First-principles data

| Compound | System | Theory | Remark | Result |
|---|---|---|---|---|
| Si(CH₃)₄ + SiH₂ → CH₃SiH₂Si(CH₃)₂CH₃ (insertion, gas phase) | - | ωB97M-V//ωB97X-D3(BJ) | - | molar reaction enthalpy Δ_rH at T = 298 K -205.2 kJ mol⁻¹; reaction Gibbs free energy (T = 100 °C, p = 1 bar) -155.9 kJ mol⁻¹; reaction Gibbs free energy (T = 200 °C, p = 1 bar) -141.9 kJ mol⁻¹; reaction Gibbs free energy (T = 300 °C, p = 1 bar) -127.9 kJ mol⁻¹; reaction Gibbs free energy (T = 400 °C, p = 1 bar) -114.0 kJ mol⁻¹ |
| gas-phase reaction Ni(acac)2 + H2O → Ni(OH)(acac) + Hacac | acac: acetylacetonato | PBE0-D3(BJ) | not checked against measurements; a ground state's spin is unsure | ΔH(298 K) of reaction 101.1 kJ mol⁻¹; reaction entropy ΔS_r (298 K, 1 bar) 88 J/(mol K) |
| the gas-phase ligand exchange RuF5 + SiH2Cl2 → RuHF4 + SiHCl2F | - | ωB97M-V//ωB97X-D3(BJ) | not checked against measurements | molar reaction enthalpy Δ_rH at T = 298 K -238.9 kJ mol⁻¹; reaction Gibbs free energy (T = 100 °C, p = 1 bar) -241.3 kJ mol⁻¹; reaction Gibbs free energy (T = 200 °C, p = 1 bar) -241.9 kJ mol⁻¹; reaction Gibbs free energy (T = 300 °C, p = 1 bar) -242.5 kJ mol⁻¹; reaction Gibbs free energy (T = 400 °C, p = 1 bar) -243.1 kJ mol⁻¹ |
| gas-phase abstraction reaction of H atoms with ScBr₃ to give ScBr₂ and HBr | - | PW6B95-D3(BJ)//ωB97X-D3(BJ) | the same calculation in ωB97M-V missed its lab check on transition metals' reaction enthalpies | molar reaction enthalpy Δ_rH at T = 298 K 60.9 kJ mol⁻¹ |